DFT results

Calculations on the (010) surface of Ge2SeTe (Cm) (10.1 Å film) with rev-vdW-DF2 (remark: doubtful: it includes the strain energy of another functional's geometry) yield a surface energy of 0.49 J m⁻².
Calculations on the (11-20) facet of LaPtBi (P6_3mc) (slab thickness = 7.1 Å) with r²SCAN yield a surface energy of 0.96 J m⁻².